DFT results

oxidation by aqueous HO2⁻ of the Si–H bond in silicon modeled as a SiH(SiH3)2–H cluster, microsolvated by 3 additional H2O, c(etchant) = 1 mol/L, oxidation in multiple steps by DLPNO-CCSD(T)/CBS//B3LYP-D4 plus ωB97M-V/SMD solvation (remark: this method missed its lab check) → Gibbs free energy of the reactant complex relative to the separated reactants at 25 °C 30.3 kJ mol⁻¹, first transition-state free energy referenced to the reactants at infinite separation (silicon–oxygen bond formation, 25 °C) 35.0 kJ mol⁻¹, ΔG_IM relative to the sum of the isolated reactants (adduct intermediate, T = 25 °C) 24.7 kJ mol⁻¹, free energy of the second transition state (H–O bond forming, Si–H and O–O bonds breaking, hydrogen transfer) with respect to the isolated reactants at 25 °C 71.0 kJ mol⁻¹, free energy of the product complex with respect to the isolated reactants at 25 °C -423.3 kJ mol⁻¹